LDA (VWN) run on TiNbGe2Si2 in C2 finished: calculated VBM–CBM gap = 0.00 eV
DFT (PBEsol) run on HfZrO4 in I-4m2, +4.5% shear strain between [110] and [001] finished: calculated VBM–CBM gap = 4.08 eV